{"formula": "bare Ru(0001) vs. a-Al2O3 (7.2 OH/nm²)", "case": "initial uptake of (benzene)(1,3-cyclohexadiene)ruthenium with no inhibitor, precursor partial pressure 10 Pa", "xc": "transition-state theory on rev-vdW-DF2//r²SCAN+rVV10 (no better than guessing on published processes)", "remark": "this method missed its lab check on sticking probabilities; first steps on ideal surfaces, not a film's selectivity; one patch of a glass that a learned potential made; the limits are for a further step that takes 1 s or no time; the slab has a lower form; this approach missed its lab check on selectivity; uptake on Al2O3 may be too low; uptake on Ru(0001) may be too high", "lower limit of log10 of the uptake-rate ratio Ru(0001)/Al2O3 at 150 °C": 8.8, "lower limit of log10 of the uptake-rate ratio Ru(0001)/Al2O3 at 250 °C": 8.3, "lower limit of log10 of the uptake-rate ratio Ru(0001)/Al2O3 at 350 °C": 8.0, "maximum log10 ratio of uptake rates, Ru(0001) over Al2O3, at 150 °C (upper bound)": 13.1, "maximum log10 ratio of uptake rates, Ru(0001) over Al2O3, at 250 °C (upper bound)": 14.3, "maximum log10 ratio of uptake rates, Ru(0001) over Al2O3, at 350 °C (upper bound)": 15.1}